{"formula": "WRu2Ni", "sg": "P4/mmm", "case": "+1% uniaxial strain along [001]", "xc": "HSE06 hybrid DFT", "DOS within ~0.2 eV of EF [states/eV per atom]": 0.337, "⟨vF⟩ [10⁵ m/s]": 7.170, "energy relative to the unstrained structure [meV per atom]": 1.181, "uniaxial tensile stress (negative in compression) [GPa]": 2.867}
{"formula": "AgCuRu2", "sg": "Pmmm, orthorhombic", "xc": "optB88-vdW", "DOS within ~0.2 eV of EF [states/eV per atom]": 1.333, "⟨vF⟩ [10⁵ m/s]": 3.132}
{"formula": "AlPd2Ta", "sg": "P4/mmm, tetragonal", "case": "biaxial ε∥ = +1%, (001) plane", "xc": "MS0", "DOS within ~0.2 eV of EF [states/eV per atom]": 0.598, "⟨vF⟩ [10⁵ m/s]": 5.459, "energy relative to the unstrained structure [meV per atom]": 1.821, "average of the two in-plane principal stresses (tension taken as positive) [GPa]": 2.001}
{"formula": "AlZn3Ca", "sg": "I4mm, tetragonal", "case": "in the SrZn3Al lattice", "xc": "GGA-PBEsol", "DOS within ~0.2 eV of EF [states/eV per atom]": 0.436, "ħω_p (directional average) [eV]": 6.452, "ωp (basal plane) [eV]": 6.293, "unscreened plasma frequency along c [eV]": 6.758, "mean ρ0 × λ over crystal directions [10⁻¹⁶ Ω m²]": 10.49, "in-plane ρλ product [10⁻¹⁶ Ω m²]": 10.40}
{"formula": "ordered NbW0.25Mo0.75", "sg": "P4/mmm, tetragonal", "xc": "WC", "DOS within ~0.2 eV of EF [states/eV per atom]": 0.645}
{"formula": "La3CdO", "sg": "Pm-3m, cubic", "case": "ε = +2% along [110], all other strain components zero", "xc": "HSE06 hybrid DFT", "remark": "doubtful", "DOS within ~0.2 eV of EF [states/eV per atom]": 0.546}
{"formula": "LaSrPdAg", "sg": "Amm2", "xc": "HSE06 hybrid DFT", "DOS within ~0.2 eV of EF [states/eV per atom]": 0.670, "⟨vF⟩ [10⁵ m/s]": 4.681}
{"formula": "AlPtFeMn", "sg": "F-43m, cubic", "xc": "r2SCAN meta-GGA", "remark": "doubtful: the run may have ended in a false, metastable or unconverged electronic or spin state", "DOS within ~0.2 eV of EF [states/eV per atom]": 1.325, "⟨vF⟩ [10⁵ m/s]": 2.127, "spin polarization near EF [%]": -70.62, "largest local magnetic moment (spin contribution) [μB]": 3.542}
{"formula": "ordered Mg0.5Zn1.5Pd", "sg": "P6/mmm, hexagonal", "xc": "GGA-PBEsol", "DOS within ~0.2 eV of EF [states/eV per atom]": 0.320, "GH [GPa]": 42.19, "Hill Young's modulus EH [GPa]": 112.7, "elastic stiffness c11 [GPa]": 151.2, "elastic stiffness c12 [GPa]": 89.33, "elastic stiffness c13 [GPa]": 77.12}
{"formula": "AlVNb6", "sg": "Pm-3, cubic", "xc": "HSE06 hybrid DFT", "DOS within ~0.2 eV of EF [states/eV per atom]": 0.745}
{"formula": "Hf2RuRh", "sg": "Fm-3m", "xc": "GGA-PBEsol", "DOS within ~0.2 eV of EF [states/eV per atom]": 0.740, "GH [GPa]": 51.12, "Hill Young's modulus EH [GPa]": 141.6, "elastic stiffness c11 [GPa]": 245.6, "elastic stiffness c12 [GPa]": 185.5, "elastic stiffness c44 [GPa]": 73.00}
{"formula": "Cu7Ru", "sg": "P4/mmm, tetragonal", "xc": "r2SCAN meta-GGA", "DOS within ~0.2 eV of EF [states/eV per atom]": 0.759}
{"formula": "Ga5CuZr", "sg": "P4/mmm, tetragonal", "xc": "HSE03", "DOS within ~0.2 eV of EF [states/eV per atom]": 0.331}
{"formula": "Sn2PtCuSr", "sg": "I-4m2, tetragonal", "case": "in the SrCuPtGe2 lattice", "xc": "HSE06 hybrid DFT", "DOS within ~0.2 eV of EF [states/eV per atom]": 0.342}
{"formula": "Zn5Au", "sg": "P-62m, hexagonal", "case": "biaxial ε∥ = -1.5%, (0001) plane", "xc": "GGA-PBEsol", "DOS within ~0.2 eV of EF [states/eV per atom]": 0.233, "energy relative to the unstrained structure [meV per atom]": 4.093, "average of the two in-plane principal stresses (tension taken as positive) [GPa]": -2.297}
{"formula": "Ag2Au2ZrScMg2", "sg": "P-4m2, tetragonal", "xc": "HSE06 hybrid DFT", "DOS within ~0.2 eV of EF [states/eV per atom]": 0.514}